First-principles data

1. hydrogenated amorphous SiCN with 21 atomic percent hydrogen (simulated as Si46N32C26H28), one Ne atom: r²SCAN on r²SCAN+rVV10 geometries (remark: not checked against measurements; the glass is a bond-switching model; in some cells the top is approximate, as no saddle converged) median of ETS − E_gas for permeation over 5 cells (TS: highest point of the easiest path through the glass, gas: free-gas reference state) 1.09 eV
2. O dangling bond (backed by one Si) near the interface of SiO2 on Si(001), 3.8 Å into the amorphous SiO2 from interface 1, total charge 0, reaction: O-H + H′2 → O-H′ + HH′: RPBE (remark: one path at one site in one model; the same calculation in HSE06 missed its lab check) energy of the transition state relative to the final state 2.79 eV
3. short-circuited Pt(111)/Hf0.5Zr0.5O2(111)/Pt(111) capacitor with the film in the ferroelectric Pca2_1 phase, 6 cation planes thick, ordered alloy, fcc Pt strained to fit the film, abrupt single-domain model, polarization counted from cubic fluorite, polarized from bottom to top, with one O vacancy just above cation plane 1 from the bottom (by its place in the cubic fluorite), on a site that is fourfold in the bulk, one per 45 Å², neutral cell, planes counted from the interface that the polarization points away from: r²SCAN+rVV10 (remark: not checked against measurements; an electrode reconstructed) ΔE_band relative to EF at cation plane no. 1 (defective − defect-free) -0.01 eV, ΔE_band relative to EF at cation plane no. 2 (defective − defect-free) -0.25 eV, ΔE_band relative to EF at cation plane no. 3 (defective − defect-free) -0.19 eV, ΔE_band relative to EF at cation plane no. 4 (defective − defect-free) -0.13 eV, ΔE_band relative to EF at cation plane no. 5 (defective − defect-free) -0.10 eV, ΔE_band relative to EF at cation plane no. 6 (defective − defect-free) -0.07 eV
4. decomposition of the TaCl adsorbate to Ta and Cl adatoms on silicon-terminated TaSi2(10-12): r²SCAN+rVV10//rev-vdW-DF2 (remark: the same calculation in rev-vdW-DF2 missed its lab check) activation energy (Ea) relative to the adsorbed reactant state 1.75 eV
5. gas-phase dissociative ionization e⁻ + Ta(O)H(OiPr)2 → TaH(OiPr)2⁺ + O + 2 e⁻: r²SCAN-D4//ωB97X-D3(BJ) (remark: not checked against measurements) thermodynamic threshold (T = 0 K) 14.37 eV
6. reaction ScCp2* + AlH3Cl* → ScHCp2* + AlH2Cl* on Al/Sc-terminated Al3Sc(111): harmonic transition-state theory on RPBE//rev-vdW-DF2 (remark: only an estimate, as no saddle converged) common logarithm of the rate constant of the forward reaction in s⁻¹ per site, at 200 °C and unit coverages 10.6, common logarithm of the rate constant of the forward reaction in s⁻¹ per site, at 300 °C and unit coverages 10.9, common logarithm of the rate constant of the forward reaction in s⁻¹ per site, at 400 °C and unit coverages 11.1, 300 °C reverse rate constant per site at unit coverages, log10(k/s⁻¹) 7.9
7. two-atom system of uncharged Ar and Ta in free space, lowest electronic state found, relative to the separate atoms: scalar-relativistic ωB97M-V (remark: not checked against measurements) interaction energy ΔE_int at 0.3 Å 7626.7 eV, interaction energy ΔE_int at 0.35 Å 5092.4 eV, interaction energy ΔE_int at 0.4 Å 3517.4 eV, interaction energy ΔE_int at 0.45 Å 2470.4 eV, interaction energy ΔE_int at 0.5 Å 1768.3 eV, interaction energy ΔE_int at 0.6 Å 971.9 eV
8. reaction Ge(SiH3)(OH)2-H + F⁻ (Ge-H cleavage, aqueous, SiGe cluster model), 3 further explicit waters, etchant at 1 mol/L, associative path: r²SCAN-D4/SMD//B3LYP-D4 (remark: this method missed its lab check; ωB97M-V's barriers for Ge and SiGe are far above those from measured etch rates) Gibbs free energy of activation ΔG‡ at 25 °C for the greatest climb from the reactants or any previously reached minimum 112.5 kJ/mol, log10(k_Eyring/s⁻¹) per bond at 25 °C with 1 mol/L etchant -6.9